formula  symmetry  measured  theory  formation energy from the elements [eV per atom]
fluorite-type LaH2  Fm-3m  formation enthalpy = -208 kJ/mol (298 K)  r²SCAN  -0.74
thallium vanadium chloride TlVCl3  P63/mmc  -  HSE  -1.58
LiAcTeF2  R-3m  -  HSE  -3.02
sodium cobalt titanium oxide Na2CoTiO4  P2/c  -  r²SCAN  -2.27
thallium gallium selenide TlGaSe2  I4/mcm  -  r²SCAN+rVV10  -0.68
La-Mg-Sn compound LaMgSn  Pnma  -  r²SCAN  -0.69
trirutile LiV2F6  -  -  r²SCAN+U  -3.16
hafnium aluminum germanide Hf2AlGe2  P4/mbm  -  GGA-PBE  -0.39